Calculated properties

Crystal; Space group; System; Method; Remark; Result
transition state of the gas-phase ligand exchange TiCpCl3 + AlCl3 → TiCl4 + AlCpCl2; -; singlet PES; ωB97X-D3(BJ); -; "d(Al–C) of the forming bond 2.15 angstrom; forming-bond Al-C Mayer BO 0.58"
bare α-Al2O3(1-102); -; "O atom (bonded to H and C, and to Al of the surface; donating 2 H bonds to O) of intact adsorbed acetylacetone (enol), coverage 0.82 per nm²"; r2SCAN ΔSCF on r2SCAN+rVV10 geometries; "not checked against measurements; at best metastable, as a reacted form is lower"; "O 1s core-level shift (CLS) vs. O bonded to H and C in gas-phase Hacac 1.27 eV; initial-state part of the O 1s shift (relative to O bonded to H and C in gaseous Hacac) 2.28 eV; final-state (screening) part of the O 1s shift (relative to O bonded to H and C in gaseous Hacac) -1.01 eV"
a-In-Zn-O (cation ratio In:Zn = 1:3); -; "O atom (neighbours Zn at 1.93 Å (which has 4 O), Zn at 1.97 Å (4 O), Zn at 1.98 Å (4 O), Zn at 2.40 Å (4 O); 2.7 Å from the defect) at an O vacancy holding one H (charge +1; as H on metal; the missing O was bonded to 4 Zn; nearest metals Zn at 1.9 Å, Zn at 2.0 Å, Zn at 2.0 Å, Zn at 3.0 Å and Zn at 3.5 Å)"; LAK ΔSCF on r2SCAN geometries; "not checked against measurements; a learned potential made the glass; without the cell's charged background, about 0.2 eV higher per unit of positive charge"; EB(O 1s) − ⟨EB(O 1s, defect-free film)⟩ 0.16 eV
dissociative (e,2e) ionization of gas-phase Mn(NH₂)(CO)₃ to NH₂⁺ and neutral Mn(CO)₃; -; -; B2GP-PLYP-D3(BJ)//ωB97X-D3(BJ); "not checked against measurements; the double hybrid and the other functionals disagree; spin-contaminated"; thermochemical threshold at 0 K 15.36 eV
low-density amorphous InGaZnO₄ (4.75 g/cm³); -; "Zn atom (bonded to 4 O; 3.71 Å from the defect) at an O vacancy with one H 4.1 Å away (charge +1; as H on metal; the missing O was bonded to 2 Ga and 1 Zn; the metals nearest to the vacant site are Zn at 2.0 Å, Ga at 2.5 Å, Ga at 3.3 Å, In at 3.6 Å and In at 3.7 Å)"; HSE06 on r2SCAN geometries; "such values missed their lab check; a learned potential made the glass; includes a lasting rearrangement of the glass; the sign means little, as η is near 1"; electric quadrupole interaction constant C_Q(⁶⁷Zn) -29.4 MHz
wurtzite GaN; P6₃mc; defect pair of a Li-on-Ga substitution and a S-on-N substitution, charge +1, spin 1, about Cs symmetry, nucleus: Ga with 4 N at 1.92 to 1.98 Å, 1.98 Å from the atom with the most spin, mean of 2 alike; HSE06; -; "⁶⁹Ga quadrupole coupling constant 22.5 MHz; quadrupolar asymmetry parameter ηQ 0.14; spin-up minus spin-down electron count in the atom's Voronoi cell -0.001 electrons; l = 0 projected spin population in the atom's PAW sphere -0.005 electrons; p-orbital spin population in the atom's PAW sphere -0.005 electrons; d contribution to the site's PAW-sphere spin magnetisation 0.011 electrons"
hydroxylated hexagonal La₂O₃(0001) at a coverage of 10.0 OH per nm²; -; "reaction O-H* + O-AlMeCl* → (O)2AlCl* + CH4 (later ligand exchange; following O-H* + AlMe2Cl → O-AlMeCl* + CH4; the grafted Al is bonded to one O and one OH of the surface), surface cell area 1.20 nm²"; r2SCAN+rVV10; -; "zero-point correction to the activation barrier -0.11 eV; zero-point vibrational energy (ZPVE) correction to the reaction energy for forming the separated products -0.03 eV"
ZrSiO4; I41/amd; F on O's site next to a vacancy of O, charge -1, atom: Zr with 6 O at 2.12 to 2.30 Å and 1 F at 2.28 Å, 2.3 Å from the defect; r2SCAN ΔSCF; such values missed their lab check, which had only other elements; Zr 3d initial-state CLS vs. defect-free bulk -0.76 eV
an α-In2Se3-type monolayer of GaInS3 (S-Ga-S-In-S from the bottom); -; the polar form is the one with its fourfold metal below, in the reversed form with its fourfold metal above, on the polar form's lattice; HSE06 on r2SCAN+rVV10 geometries; not checked against measurements; "VB maximum at 0.36 of the Γ-to-M segment (upper vacuum level set to zero) -6.260 eV; Γ-point CB edge position vs. top vacuum level -3.743 eV"
SiH₂I₂(ads) → SiHI₂(ads) + H(ads) over O-precovered (12.3 per nm²) Ru/Si-terminated RuSi(110) of the CsCl type; -; 0.97 nm² surface supercell; r2SCAN+rVV10//rev-vdW-DF2; "the same calculation in rev-vdW-DF2 missed its lab check on clean surfaces' barriers; the layer has a lower arrangement that the search missed; the surface itself rearranges; counts from the reactant's rearranged layer; the search may have missed a lower arrangement of the layer; may include a further rebuilding of the surface; it binds differently on the clean surface; the clean surface's value is doubtful"; ΔΔE_TS (covered − clean, each vs. gas phase) 2.18 eV
NbC; Fm3̄m; Li impurity, chemical potentials bounded by the elemental phases or spontaneous vacancy formation, competing compounds not considered; optB86b-vdW on r2SCAN geometries; "not checked against measurements; this route is in doubt"; "activation energy for interstitial diffusion at equilibrium under Nb-rich conditions, referenced to the most stable site 4.53 eV; activation energy for interstitial diffusion at equilibrium under C-rich conditions, referenced to the most stable site 4.65 eV"
amorphous multicomponent oxide with In, Ga and Zn cations in a mole ratio of 3:1:1; -; "O atom (bonded to 3 In and 1 Ga; 3.80 Å from the defect) at interstitial H (charge +1; as a hydroxyl; nearest metals In at 2.4 Å, Zn at 2.6 Å, In at 2.6 Å, In at 2.9 Å and Ga at 3.0 Å)"; LAK on r2SCAN geometries; "such values missed their lab check; a learned potential made the glass"; C_Q(¹⁷O) -2.50 MHz
Si(100)-(2×1), with one OH and one H on each dimer, and every OH on the same side of the row; -; "C atom (in a molecule with no bond to the surface; bonded to H, 2 C and Hf; one of 5 alike) of intact adsorbed HfCp(NMe2)3, coverage 0.85 per nm²"; r2SCAN ΔSCF on r2SCAN+rVV10 geometries; "not checked against measurements; the surface is metastable, as it has a lower form"; "C 1s core-level shift with respect to C bound to H, 2 C and Hf in gas-phase CpHf(NMe2)3 -0.23 eV; initial-state part of the C 1s shift (relative to C bonded to H, 2 C and Hf in gaseous HfCp(NMe2)3) 0.69 eV; ΔEFS, final-state contribution to the C 1s BE shift relative to C bonded to H, 2 C and Hf in gaseous CpHf(NMe2)3 -0.92 eV"
NiCp2 adsorbed on bare TiN(100); -; molecular adsorption, coverage 0.86 nm⁻²; r2SCAN+rVV10; "this method missed its lab check; partly dissociated, with a bond stretched by over 18%; at best metastable, as a reacted form is lower in r2SCAN+rVV10"; adsorption energy E_ads (negative = exothermic) -1.95 eV
Cl-terminated Si₀.₅Ge₀.₅(100)-(2×1) (one Cl per dimer atom); -; "C atom (in C8H24HfN4; bonded to 3 H and N; C-N 1.44 Å; one of 6 alike) of reacted Hf(NMe2)4 (turned into C8H24ClHfN4 (with Cl from the slab, on Si)), coverage 0.82 × 10¹⁴ cm⁻²"; PBEsol ΔSCF on r2SCAN+rVV10 geometries; "its lab check passed, but had no case like this; one random arrangement of the alloy; other products may be lower"; EB(C 1s) (adsorbate-free surface E_vac = 0, calibrated to one experimental line) 290.67 eV
elementary step Ta(HI)(NH)I₄(ad) → Ta(NH)I₄(ad) + HI(ad) on ε-TaN(101̄1) terminated by N atoms; -; -; RPBE//rev-vdW-DF2; further bonds break past the saddle; forward activation barrier from the adsorbed reactant 0.03 eV
bare, unpassivated (101̄0) AlN; -; "N atom (in C9H24HfN3; bonded to 2 C and Hf) of reacted Hf(NEtMe)4 (split into C9H24HfN3 (on Al and N) and C3H8N (on Al)), coverage 0.59 × 10¹⁴ cm⁻²"; r2SCAN+rVV10; other products may be lower; "smallest bond length d(N–C) 1.45 angstrom; max. N-C bond distance 1.46 angstrom; r(N-Hf) 2.07 angstrom; z coordinate relative to the highest non-hydrogen atom of the slab without adsorbate 3.8 angstrom"
amorphous In-Ga-Zn oxide (In:Ga:Zn = 3:2:1); -; "In atom (bonded to 6 O; 3.53 Å from the defect) at an O vacancy holding two H (charge 0; as two H on metals; the missing O was bonded to 1 In and 2 Ga; nearest metals Ga at 2.1 Å, In at 2.1 Å, Ga at 2.4 Å, Ga at 3.2 Å and In at 3.7 Å)"; r²SCAN; "such values missed their lab check, which had only other elements; a learned potential made the glass; the sign means little, as η is near 1"; "C_Q (e²qQ/h) of ¹¹⁵In -121 MHz; ηQ 0.91"
SiC; P6₃mc; primary knock-on carbon atom, 4H polytype, PKA on one of the inequivalent sites with 4 Si nearest neighbors, 192-atom supercell at 0 K, recoil along [0.45 0.55 -1 0.12], 26° from the direction to a bonded neighbor, impact parameter 0.8 Å with the C atom 3.0 Å ahead; r2SCAN molecular dynamics; -; "max. PKA displacement (E_PKA = 42.8 eV) 3.62 angstrom; max. PKA displacement (E_PKA = 46.9 eV) 3.33 angstrom; max. PKA displacement (E_PKA = 51.4 eV) 3.34 angstrom"
aqueous SiH₃-GeH₃ + NH₂O⁻ reaction (Si–Ge cleavage, SiGe cluster model); -; 3 additional explicit water molecules, 1 M etchant, associative mechanism; ωB97M-V/SMD//B3LYP-D4; "this method missed its lab check; ωB97M-V's barriers for Ge and SiGe are far above those from measured etch rates"; "ΔG‡ at 25 °C (maximum rise in G from the reactants or any prior minimum) 44.4 kJ/mol; log10 of the pseudo-first-order Eyring rate constant per bond in s⁻¹ at 25 °C and 1 mol/L etchant 5.0; Eyring log(k2/M⁻¹ s⁻¹) per bond at 25 °C and infinite dilution 5.0"
gaseous Ti(SiMe3)Cl3; -; name: trichloro(trimethylsilyl)titanium; G0W0@ωB97X-D3(BJ)//ωB97X-D3(BJ); not checked against measurements; "electron binding energy of occupied level 13, numbered downward from the highest with degenerate levels taken together 23.2 eV; electron binding energy of occupied level 14, numbered downward from the highest with degenerate levels taken together 24.5 eV"
pseudomorphic Al0.25Ga0.75N on GaN(0001); -; "N atom (bonded to 4 Ga at 1.91 to 1.97 Å; 2.4 Å from the defect's centre; 4.3 Å into the GaN from the interface at the Ga face (0001) of GaN) at interstitial H (charge -1; 2.9 Å into the GaN from the interface at the Ga face (0001) of GaN) in a stack"; r2SCAN ΔSCF on HSE06 geometries; "atoms' shifts narrowly missed their lab check; one small model of the interface; the alloy is an ordered stand-in"; N 1s XPS peak shift towards higher binding energy from the mean peak position inside defect-free GaN -0.76 eV
Zn transport along the Σ7 symmetric tilt grain boundary of fcc Rh (boundary plane (321), tilt axis [1̄11]); -; -; PBEsol; the same calculation in r2SCAN missed its lab check; "energy of substitutional Zn relative to the lowest-energy Zn configuration there 0.00 eV; ΔE(Zn_Rh–V_Rh) vs. the lowest-energy Zn configuration there 0.98 eV; E(Zn interstitial or interstitialcy) − E(most stable Zn state there) 1.15 eV"
hydroxylated anatase TiO2(001), with 4.7 terminal OH per nm²; -; "surface Ti atom (bonded to 5 O, and to F of the adsorbate; 1.7 Å below the adsorbate-free surface's top heavy atom; one of 2 alike) beside intact adsorbed SiF4, coverage 0.78 per nm²"; HSE06 ΔSCF on r2SCAN+rVV10 geometries; "its lab check passed, but had no case like this; the real surface's full reconstruction is left out; less sure for a transition metal in a compound"; binding energy offset of the titanium 2p3/2 photoemission peak from the substrate's own peak 0.07 eV
antiparallel bilayer of MgCl2 on ZrS2 with its upper layer shifted 5/6 of the cell's long diagonal from AbC CbA stacking; -; sites lettered from the bottom, anions upper-case, strained to a shared lattice, AbC AcB at 1/3; r2SCAN+rVV10; not checked against measurements; "stacking energy ΔE_stack relative to the AbC AcB registry 37.05 meV per unit cell; interlayer spacing d (between the facing atomic planes) 3.435 angstrom; change in electrostatic potential from the bottom vacuum to the top vacuum 87.7 mV"
β-phase Si₃N₄ (0001) surface functionalized with NH₂ at 6.0 groups/nm² and NH at 6.0 groups/nm²; -; etch step (*N)2(*NH)Si(CH3) + HF(g) + H2O(g) → (*N)2SiF(CH3)···*NH2 + H2O(g) (HF adding across the Si-N back bond (to *NH), with H2O as the proton's relay), 1.50 nm² supercell; RPBE//r2SCAN+rVV10; not checked against measurements; "reaction energy from separated reactants to separated products 1.16 eV; ΔEr for the most favorable site identified (isolated reactants → isolated products) 1.03 eV; reaction energy before product desorption (relative to isolated reactants) 0.98 eV"
gas-phase protolysis of the Ta–Cp bond in TaCp(CO)4 by N₂H₄, giving Ta(NH₂NH)(CO)₄ + CpH; -; -; PBE0-D3(BJ)//ωB97X-D3(BJ); the same calculation in ωB97M-V missed its lab check on transition metals' reaction enthalpies; ΔrH(298 K) 124.8 kJ/mol
amorphous multicomponent oxide with In, Ga and Zn cations in a mole ratio of 2:3:1; -; "In atom (bonded to 6 O; 3.89 Å from the defect) at an O vacancy holding one H (charge +1; as H on metal; the missing O was bonded to 1 In, 1 Ga and 2 Zn; nearest metals Zn at 1.9 Å, Zn at 2.0 Å, Ga at 2.1 Å, In at 2.4 Å and In at 3.3 Å)"; LAK on r2SCAN geometries; "such values missed their lab check, which had only other elements; a learned potential made the glass"; C_Q (e²qQ/h) of ¹¹⁵In 229 MHz
Ta₂O₅ with an amorphous structure; -; reaction Ta-O + CH3OH → Ta-OCH3 + H-O of one molecule with one Ta-O bond, one bond selected for low TS and product energies, r = 1.97 Å, CN(attacked Ta) = 6 O, CN(leaving O) = 2 Ta, angle at the leaving atom 171°; r2SCAN+rVV10; "not checked against measurements; a learned potential made the glass; other bonds change too; the search is unsure in glasses with a metal"; pre-reactive complex energy relative to the separated reactants (free molecule and empty glass) -0.36 eV
isolated Co adatom on Al(111) whose top layer contains Ga at a fraction of 1/4; -; -; RPBE; "the same calculation in r2SCAN+rVV10 missed its lab check on metal adatoms; the adatom is metastable, as it's lower once it enters or rearranges the surface; functionals disagree on its spin; the added element's arrangement is assumed"; energy change on adsorbing an isolated atom on the surface (negative if bound) -3.216 eV
[Sr(SO₄)(H₂O)₇] = [Sr(SO₄)(OH)(H₂O)₅]⁻ + H₂O + H⁺ in water; -; ligand, in any protonation state: sulfate; r2SCAN-D4/SMD//B3LYP-D4 with 12 explicit outer waters; "the same calculation in ωB97M-V/SMD missed its lab check; the method's mean absolute error on like measurements is 2.6 log units"; pKa (25 °C) 12.3
atomically adsorbed oxygen on the Si termination of tetragonal WSi₂(112) after preadsorption of 14.5 Si atoms per nm²; -; 1.24 nm² surface supercell; rev-vdW-DF2; "this method missed its lab check on clean surfaces; the surface itself rearranges; the layer rearranges into a lower form than its reference; an adsorbed state may be short-lived; the search may have missed a lower arrangement of the layer"; "reaction energy of formation from gaseous H₂O and gaseous H₂ -1.55 eV; adsorption energy difference from the bare surface (positive if weaker) -0.60 eV"